Compound  Space group  System  Functional  Remark  Surface energy σ [J/m^2]
NiSiP2  P3m1  (11-20) surface, 3.4 Å film  DFT-PBEsol  -  1.04
SrIrIn2  Cmcm  (001) surface, 4.0 Å film  DFT-PBEsol  -  1.00
Zr2MoB6  P6/mmm  (10-10) surface, 13.9 Å film  SevenNet-0 (machine-learned potential)  -  2.52
tetragonal InAl$_5$  P4/mmm  (110) surface plane, 4.2 Å film  r2SCAN+rVV10  -  1.02
IrN2  P21/c  (001) surface, 6.9 Å film  DFT-r2SCAN  doubtful  0.28
TaCu2Al  P4/mmm  (110) surface, 10.1 Å film  r2SCAN+SOC  -  1.99
rhombohedral ordered GeSe$_{0.5}$Te$_{0.5}$  R3m  (11$\bar{2}$0) surface plane, 4.1 Å film  DFT-r2SCAN  -  0.21
tetragonal Sc$_4$TiIn$_5$  P4/mmm  (110) surface plane, 4.4 Å film  DFT-HSE06  doubtful: it includes the strain energy of another functional's geometry  1.05
RbNa2TaSe4  I-42m  (100) surface, 15.1 Å film  DFT-PBEsol  -  0.18
hexagonal HfGe$_2$  P6$_2$22  (0001) surface plane, 7.0 Å film  DFT (LDA)  doubtful: it includes the strain energy of another functional's geometry  1.83
orthorhombic EuCoO$_3$  -  (100) surface plane, 10.6 Å film  CHGNet 0.3.0 (machine-learned potential)  -  0.48
tetragonal RuPtNi$_2$Al$_2$  P4mm  (110) surface plane, 3.9 Å film  PET-OMat-S (machine-learned potential)  -  1.77